First-principles data

With RPBE + harmonic transition-state theory, we obtain for B(i) migration in cubic cobalt [Fm-3m] (ferromagnetic, B2H6 and H2 partial pressures of 1 bar each, assuming a dilute solution and no compound formation) (remark: this method missed its lab check on diffusivities; beyond the dilute limit, so only a formal value) a base-10 logarithm of the permeability in atoms per meter per second at 100 °C of 6.0, a base-10 logarithm of the permeability in atoms per meter per second at 400 °C of 16.0 and a base-10 logarithm of the permeability in atoms per meter per second at 800 °C of 20.7.